DFT results

Calculations on Ga2Al2In3P7 in Imm2 with SevenNet-0 (machine-learned potential) yield an E_f of -0.4 eV/atom. Calculations on Rh5Pd in P4/mmm with MS-PBEl yield an E_f of 0.0 eV/atom. Calculations on Ti2WRu in Fm-3m with LDA yield an E_f of -0.3 eV/atom. Calculations on Al7P2AsSb4 in R3m with mBEEF (remark: doubtful: it includes the strain energy of another functional's geometry) yield an E_f of -0.4 eV/atom. Calculations on ZrS2 in P2_1/c with GGA-PBEsol yield an E_f of -1.6 eV/atom. In the lab, ZrS2 (P-3m1) shows a formation enthalpy of -138 kcal/mol (298 K). With GGA-PBEsol, we obtain for LaB2C2 in I4/mcm an E_f of -0.5 eV/atom. With HSE06, we obtain for NaAgF2 in P21/m (remark: doubtful: it includes the strain energy of another functional's geometry) an E_f of -1.9 eV/atom. Calculations on Ba2SrSnO in P4/mmm with HSE06 yield an E_f of -1.5 eV/atom. Calculations on Hg2Mg3ZnS4Se2 in Pm with MACE-MPA-0+D3(BJ) (machine-learned potential) yield an E_f of -0.9 eV/atom. With GGA-PBEsol, we obtain for ScRhGaAl4 in P4/mmm an E_f of -0.6 eV/atom. Calculations on ordered ZnS0.5Se0.5 in Cm with vdW-DF2 yield an E_f of -0.8 eV/atom. Calculations on Sr2CaInN in P4/mmm with HSE06 yield an E_f of -0.5 eV/atom. Calculations on CaLuZn4 in F-43m with r²SCAN yield an E_f of -0.3 eV/atom. With GGA-PBEsol, we obtain for Ba2PtZn in Amm2 an E_f of -0.5 eV/atom. Calculations on InGa5B2P8 in R3m with r2SCAN+SOC yield an E_f of -0.3 eV/atom. Calculations on BaAuAgSnGe in C2 with GGA-PBEsol yield an E_f of -0.5 eV/atom. Calculations on La2Co4Sb3As in Amm2 with r²SCAN yield an E_f of -0.6 eV/atom. Calculations on Cd2Sc3InO8 in R-3m with r²SCAN yield an E_f of -2.7 eV/atom. Calculations on Nb4GePN2 in P-6m2 with HSE06 yield an E_f of -0.9 eV/atom. Calculations on Hf2ZrMoN4 in Pmmm with SevenNet-l3i5 (machine-learned potential) yield an E_f of -1.4 eV/atom. Calculations on LaY2Au2Zn in I4mm with r2SCAN+SOC yield an E_f of -0.7 eV/atom. Calculations on MgZn5O6 in P31m with r2SCAN+D4 (remark: doubtful: it includes the strain energy of another functional's geometry) yield an E_f of -1.9 eV/atom. Calculations on TlHGeF6 in P1 with SevenNet-0 (machine-learned potential) yield an E_f of -2.1 eV/atom. With optB86b-vdW, we obtain for InYO2 in R-3m an E_f of -1.8 eV/atom. Calculations on Hf2Sn in I4/mmm with mBEEF yield an E_f of -0.4 eV/atom. Calculations on TiW3 in P4/mmm with PET-MAD-S 1.6 (machine-learned potential) yield an E_f of -0.1 eV/atom. Calculations on ordered PbSi0.5Ge2.5 in Cm with PET-OMAD-S (machine-learned potential) yield an E_f of 0.2 eV/atom. Calculations on CsRb2PF6 in R3 with WC (remark: doubtful: it includes the strain energy of another functional's geometry) yield an E_f of -2.5 eV/atom. Calculations on Sc3C2 in R-3m with HSE06 (remark: doubtful: it includes the strain energy of another functional's geometry) yield an E_f of -0.6 eV/atom. With BEEF-vdW, we obtain for RuPdZnGa in Pmmm an E_f of -0.4 eV/atom. With r²SCAN, we obtain for ScAuPb in F-43m an E_f of -0.7 eV/atom. Calculations on Ta3W2Ti in P4/mmm with PET-OMat-S (machine-learned potential) yield an E_f of 0.0 eV/atom.